{"compound": "2H epsilon-GaSe", "system": "nanosheet, N = 3 layers", "method": "LDA", "electron affinity [eV]": 4.47, "expt.": "GaSe (phase not stated): electron affinity = 3.35 eV"}
{"compound": "S4SnZr", "space_group": "Imma", "system": "(110) slab, film thickness 10.2 Å", "method": "LDA", "mean distance to the nearest neighbour [Å]": 2.438, "distance between the film's outermost nuclei [Å]": 8.570, "shortest distance between two atoms [Å]": 2.387}
{"compound": "CoCuRh4O8", "space_group": "F-43m", "method": "PBE", "remark": "doubtful", "density of states within about 0.4 eV of the Fermi level [states/eV per atom]": 0.415, "spin polarisation near the Fermi level [%]": -28.36}
{"compound": "SeTe5", "space_group": "C2", "system": "(100) slab, film thickness 11.7 Å", "method": "HSE06@PBE", "calculated smallest direct gap [eV]": 1.143}
{"compound": "Bi", "system": "(11-20)-oriented film, ~9 Å thick, outermost Bi replaced by Sb", "method": "PBE", "calculated band gap [eV]": 0.00}
{"compound": "CrN3Ti2", "space_group": "I4/mmm", "system": "(110) slab, film thickness 8.4 Å", "method": "LDA", "net magnetic moment [μB/atom]": 0.44}
{"compound": "CrB-type BaPb", "space_group": "Cmcm", "system": "(001) surface, 14.4 Å film", "method": "AM05", "surface energy [J/m2]": 0.54}
{"compound": "BrPV", "space_group": "P63mc", "system": "nanosheet, 1-layer", "method": "PBE+D3(BJ)", "formation energy [eV/atom]": -0.30}
{"compound": "Mo2Ti", "space_group": "Fmmm", "system": "(010) slab, film thickness 6.9 Å", "method": "PBE", "mean distance to the nearest neighbour [Å]": 2.687, "distance between the film's outermost nuclei [Å]": 4.588, "shortest distance between two atoms [Å]": 2.646}
{"compound": "FeMnTiV", "space_group": "P4mm", "system": "(110) slab, film thickness 6.1 Å", "method": "PET-OMat-S (machine-learned potential)", "surface energy [J/m2]": 2.64}
{"compound": "Al3As3GaP", "space_group": "Pm", "method": "PBEsol", "density [g/cm³]": 3.797, "mean distance to the nearest neighbour [Å]": 2.413, "lattice constant a [Å]": 5.615, "lattice constant b [Å]": 3.980, "lattice constant c [Å]": 15.91, "β of the conventional cell [°]": 90.00}
{"compound": "Na2O6TaV", "space_group": "R3", "method": "PET-MAD-S 1.6 (machine-learned potential)", "bulk modulus [GPa]": 119}